Calculated properties

Within DFT (PBEsol), a neutral vacant Zn site (Va_Zn) in VZn3 (Pm-3m, no. 221) (32 atoms per supercell) is found to have an avg. 1NN radial relaxation around the defect (+ outward, − inward) of -0.028 Å and a max. displacement of host atoms of 0.055 Å.
Within MACE-MPA-0 (machine-learned potential), a Heusler MnAu2Al(110) slab (6.7 Å thick layer) is found to have a γ_surf of 0.85 J m⁻².
Within PW91, a PdPtTe2(11-20) slab (R3m, no. 160) (8.0 Å thick layer) (remark: doubtful: it includes the strain energy of another functional's geometry) is found to have a γ_surf of 0.60 J m⁻².
In the lab, As2O3 (phase not stated) shows a formation enthalpy of -157 kcal/mol, or -1.362 eV/atom (298 K). As2O3 (Fdd2, no. 43) was studied in PBE+D2, where its E_f equals -1.13 eV/atom.